Computed values

crystal; space group; theory; result
NbCO4; Cmm2; PBE; formation energy -2.01 eV/atom
Al2WO6; P-31m; HSE06; calculated bandgap 3.82 eV
B₂LaN₃; #193; PBE0; PBE0 band gap 3.22 eV
K2PbH2S3; P1; HSE06; calculated bandgap 2.79 eV
InLiMgPt; #216; r2SCAN; calculated bandgap 0.00 eV
LiCuSn2; P-3m1; r2SCAN; magnetic moment per atom 0.00 μB/atom
Ge₂Ir₂La; #139; PBEsol; "mass per unit volume 12.14 g/cm^3; density of states at the Fermi level 0.38 per eV per atom"
O₆RbTe₂Tl; #160; r2SCAN+rVV10; magnetic moment per atom 0.00 μB/atom